Calculated properties

When a missing carbon atom in C$_{8}$H$_{8}$O$_{2}$ (P2$_{1}$/c, #14) is calculated with DD-RSH-CAM, the (+1/0) thermodynamic transition level above the valence band edge is 1.00 eV and the (+1/0) thermodynamic transition level below the conduction band edge is 4.44 eV. When N on Te's site in TlLuTe2 (R-3m) (in the growth that favours it most) is calculated with r²SCAN+rVV10 with HSE06 band edges, the formation energy E$_{f}$ of the defect with charge 0 for a Fermi level at the top of the valence band is 1.28 eV and the formation energy E$_{f}$ of the defect with charge -1 for a Fermi level at the top of the valence band is 1.28 eV. We ran DD-RSH-CAM on an iodine substitutional on tellurium in α-gallium germanium telluride (remark: further charges may be stable) and found that its (+1/-1) thermodynamic transition level above the valence band edge is 0.90 eV and its (+1/-1) thermodynamic transition level below the conduction band edge is 0.09 eV. We ran DFT-r2SCAN on La$_{2}$YB$_{10}$O$_{19}$(110) (C2, #5) (outermost layer O, subsurface O and La) and found that its workfunction is 1.73 eV. When C on O's site in ZnGa3ON3 (P1) (site 1a at 0.16 0.83 0.45, in equilibrium with the phases into which the crystal would decompose) is calculated with r²SCAN with HSE06 band edges (remark: further charges may be stable), the formation energy E$_{f}$ of the defect with charge +2 for a Fermi level at the top of the valence band is 4.63 eV, the formation energy E$_{f}$ of the defect with charge -1 for a Fermi level at the top of the valence band is 5.15 eV and the formation energy E$_{f}$ of the defect with charge -2 for a Fermi level at the top of the valence band is 7.21 eV. When the (11-23) surface of CaMg3(CO3)4 (R32) (ending in O over 2 O, O and Ca, from the bulk band edges) is calculated with DFT-HSE06, the electron affinity (EA) is 0.87 eV. When CaCo$_{2}$Ge$_{2}$(001) (I4/mmm, #139) (outermost layer Ge, subsurface 2 Co and, on the other side, outermost layer Ca, subsurface Ge) is calculated with DFT-r2SCAN, the average surface formation energy is 1.22 J/m^2 and the average isotropic surface stress (positive = tensile) is 0.4 N/m. We ran r²SCAN with HSE06 band edges on N on O's site in NaPbB5O9 (P21/c) (site 4e at 0.43 0.63 0.73) and found that its (0/-1) thermodynamic transition level above the valence band edge is 1.64 eV and its (0/-1) thermodynamic transition level below the conduction band edge is 4.31 eV.